DFT results

With SevenNet-l3i5 (machine-learned potential), we obtain for ScNbMo2Fe2 (Imm2) (remark: without LO-TO splitting) a highest optical phonon frequency at Γ of 317 cm⁻¹.
Calculations on InGaPSb (Pm) with PBE+D4 yield an enthalpy of formation of -0.14 eV per atom.
With r2SCAN meta-GGA, we obtain for Zr₂Rh₄AlAs (R3̄m) a mass density of 9.120 g/cm^3, a mean nearest-neighbor separation of 2.635 Å, a unit cell dimension a of 4.439 Å, a cell parameter along the c axis of 22.28 Å and a mean As-site bond distance (CN = 14) of 2.973 Å.
With DFT (PBE), we obtain for Ni4N (P-43m) (-1% biaxial strain in the (001) plane) a mean atomic volume of 10.8 Å³/atom.